Simulation summary

| Compound | Space group | Case | Theory | Remark | Result |
|---|---|---|---|---|---|
| TiCa2GeN4 | I-4, No. 82 | - | DFT (LDA) | - | hole mass (harmonic mean over directions) 1.917 m_e; energy of mixing from CaGeN2 and CaTiN2 in the I-42d structure 39.16 meV/atom |
| ordered Al0.7In0.1Ga0.2P | Pm, No. 6 | - | r²SCAN+D3(BJ)-ATM | - | hole mass (harmonic mean over directions) 0.391 m_e |
| GeAsSe | Pnna | sheet, 1 layer | PBEsol+D3(BJ) | doubtful | hole mass (harmonic mean over directions) 2.137 m_e |
| ordered Sn0.5Ge0.5Se | P2_1/m, No. 11 | - | DFT (LDA) | - | hole mass (harmonic mean over directions) 0.228 m_e |